* Be4FeTi (space group P-6m2), spin-restricted: r2SCAN meta-GGA enthalpy of formation -0.11 eV atom⁻¹
* CaNa2Se2 (space group P-3m1): r²SCAN+rVV10 average volume per atom 25.3 Å^3/atom
* Ba3O9Zr2 (space group C2/m): the learned potential PET-MAD, at its own relaxed structure and not DFT's V0 (MLIP-relaxed structure) 15.44 Å^3/atom, formation energy from a machine learning potential at its own optimized geometries -2.945 eV atom⁻¹, energy relative to competing phases from a machine-learning potential at its own optimized geometries 90 meV/atom
* K2Mn3Te4 (space group C222): r2SCAN meta-GGA enthalpy of formation -0.91 eV atom⁻¹
* Cs2HfO3 (space group Cmcm): GLLB-SC calculated difference between the direct and fundamental band gaps (GLLB-SC) 0.01 eV
* Be2F5Na (space group Cc), start: r²SCAN: GW (G0W0 from r²SCAN) calculated band-gap energy 12.51 eV
* KSrMo8O12 (space group P4/m): r2SCAN meta-GGA enthalpy of formation -2.00 eV atom⁻¹
* FeIn4LiO8 (space group F-43m): r²SCAN+U enthalpy of formation -1.83 eV atom⁻¹
* NaBO2 (space group I-42d): GGA-PBE crystallographic density Dx 3.14 g/cm3, formation energy with respect to competing phases 103 meV/atom, cohesive energy per atom 5.55 eV atom⁻¹ [observed: NaBO2 (R-3c): density = 2464 kg/m³ (298 K)]
* defect chalcopyrite mercury gallium telluride: HSE06 hybrid DFT calculated band-gap energy 1.47 eV
* B4ScTa (space group P6/mmm): r2SCAN meta-GGA incompressibility 252 GPa
* YTh2Ni3Al3 (space group Amm2), no spin: r2SCAN meta-GGA incompressibility 104 GPa
* Hf2InNbO8 (space group P1): r²SCANh calculated band-gap energy 4.32 eV
* antifluorite dirhodium phosphide: r2SCAN meta-GGA net magnetization 0.00 μB/atom
* LaIrP (space group I41md): GGA-PBE enthalpy of formation -1.19 eV atom⁻¹
* BeF6Ni2 (space group P4_2/mnm): r2SCAN meta-GGA incompressibility 135 GPa